monoclinic ordered Ga0.25Al0.75P (Cc) was studied in LDA, where its formation energy from the elements equals -0.55 eV atom⁻¹. Within PET-OMAD-S+D3(BJ) (machine-learned potential), a sheet of InGaSeTe (Cm) (1 layer) is found to have a formation energy from the elements of -0.11 eV atom⁻¹. Within PET-OMat-S (machine-learned potential), Y2Sc2AlInN6 (Cm) is found to have a formation energy from the elements of -1.30 eV atom⁻¹. monoclinic In5GaAs6 (Cm) was studied in r²SCAN, where its formation energy from the elements equals -0.39 eV atom⁻¹. rhombohedral Mg2Ga3AlO8 (R-3m) was studied in GGA-PBEsol, where its formation energy from the elements equals -2.45 eV atom⁻¹. Within LDA, trigonal TiWAlC (P-3m1) is found to have a formation energy from the elements of -0.44 eV atom⁻¹. Within GGA-PBE, Ta3CoW2Mo3 (R3) is found to have a formation energy from the elements of 0.01 eV atom⁻¹. Within GGA-PBE, orthorhombic Hf2ZrTiN4 (Cmmm) is found to have a formation energy from the elements of -1.72 eV atom⁻¹. Within GGA-PBE, tetragonal MoFePtNi (P4mm) is found to have a formation energy from the elements of -0.12 eV atom⁻¹. SrCaSn (Pnma) was studied in GGA-PBEsol, where its formation energy from the elements equals -0.72 eV atom⁻¹. Within MACE-MPA-0 (machine-learned potential), trigonal InGaNSb (P3m1) is found to have a formation energy from the elements of 0.07 eV atom⁻¹. orthorhombic NiPdSi (Amm2) was studied in LDA (remark: doubtful: it includes the strain energy of another functional's geometry), where its formation energy from the elements equals -0.62 eV atom⁻¹. Within GGA-PBE, tetragonal Cr4FeRu3N2 (I4/mmm) (remark: doubtful: it includes the strain energy of another functional's geometry) is found to have a formation energy from the elements of -0.09 eV atom⁻¹. Within r²SCAN, MgScAlO4 (R3m) is found to have a formation energy from the elements of -3.38 eV atom⁻¹. Within PBE+D3, orthorhombic AlInGa4As6 (C222) is found to have a formation energy from the elements of -0.34 eV atom⁻¹. Within GGA-PBEsol, monoclinic ordered NiGe0.25Si0.75 (Pm) is found to have a formation energy from the elements of -0.53 eV atom⁻¹. Within PET-OMat-S (machine-learned potential), orthorhombic TaNbW2Si8 (Cmm2) is found to have a formation energy from the elements of -0.37 eV atom⁻¹. Within GGA-PBE, trigonal Pt4O4SeS3 (P3m1) (remark: doubtful: it includes the strain energy of another functional's geometry) is found to have a formation energy from the elements of -0.34 eV atom⁻¹. Within MACE-MPA-0 (machine-learned potential), monoclinic GeCSi10 (Cm) is found to have a formation energy from the elements of 0.12 eV atom⁻¹. Within PET-OMat-S (machine-learned potential), orthorhombic ordered PtSi0.5Ge0.5 (Pmc21) is found to have a formation energy from the elements of -0.55 eV atom⁻¹. Within LDA, a freestanding sheet of monoclinic ordered Sn0.5Ge0.5Se2 (C2/m) (1-layer) is found to have a formation energy from the elements of -0.17 eV atom⁻¹. Within GGA-PBE, Ga2Sc2PN3 (I4/mmm) is found to have a formation energy from the elements of -0.66 eV atom⁻¹. rhombohedral Hf5CN4 (R-3m) was studied in PET-OMAD-S (machine-learned potential), where its formation energy from the elements equals -1.79 eV atom⁻¹. Within WC, rhombohedral Li3SbS3 (R-3) (remark: doubtful: it includes the strain energy of another functional's geometry) is found to have a formation energy from the elements of -0.95 eV atom⁻¹. Within PET-OMat-S (machine-learned potential), monoclinic Ca2Si2As3Br3 (Cm) is found to have a formation energy from the elements of -0.69 eV atom⁻¹. Within MACE-MPA-0 (machine-learned potential), triclinic SiGe3C2O2S2 (P1) is found to have a formation energy from the elements of -0.38 eV atom⁻¹. orthorhombic MgZrTiO5 (Amm2) was studied in SevenNet-0 (machine-learned potential), where its formation energy from the elements equals -3.09 eV atom⁻¹. TaNbCr4 (P63mc) was studied in GGA-PBEsol, where its formation energy from the elements equals -0.06 eV atom⁻¹. Within PW91, cubic CuAg3Br4 (P-43m) (remark: doubtful: it includes the strain energy of another functional's geometry) is found to have a formation energy from the elements of -0.41 eV atom⁻¹. Within GGA-PBE, monoclinic TaNbO5 (P21/m) (remark: doubtful: it includes the strain energy of another functional's geometry) is found to have a formation energy from the elements of -2.76 eV atom⁻¹. Within GGA-PBEsol, tetragonal Fe5Co2PtNi2 (P4mm) is found to have a formation energy from the elements of -0.02 eV atom⁻¹. In3GaScAlN6 (Cm) was studied in AM05, where its formation energy from the elements equals -0.63 eV atom⁻¹.